At the WC level, orthorhombic CaLaCu₂Ge₄ (calcium lanthanum copper germanide) (Amm2, orthorhombic) shows a N(E) within ~0.4 eV of EF of 0.330 states/eV per atom.
At the vdW-DF2 level, trigonal La-Sc-Pd-In compound LaScPd₂In₂ (P3̄m1, trigonal) shows a N(E) within ~0.4 eV of EF of 0.768 states/eV per atom.
According to PET-OMat-S (machine-learned potential), TaNbN2 (Pbcm) (2 + 2 superlattice) has a V/N of 10.8 Å³ per atom.
According to WC, Cs2Zn2AsP (P-3m1) (2 + 2 superlattice) (remark: doubtful: it includes the strain energy of another functional's geometry) has a ΔEf of -0.42 eV atom⁻¹.